First-principles data

When an In atom (with a share of the trapped electrons; neighbours O at 2.09, 2.12, 2.14 and 2.23 Å; nearest metal In at 2.77 Å; 5.63 Å from the defect) at interstitial H (charge -1; as a hydroxyl; nearest metals Zn at 2.4 Å, Zn at 2.4 Å, Ga at 2.5 Å, In at 2.9 Å and Ga at 2.9 Å) in low-density amorphous structure of InGaZnO4 at 5.53 grams per cubic centimetre is calculated with DFT-r2SCAN (remark: a learned potential made the glass; metals trap two of the electrons, and in HSE06 such forms are almost never as stable as charge +1; includes a lasting rearrangement of the glass), the sphere-projected s population difference for the same atom (defective minus defect-free) is 0.07.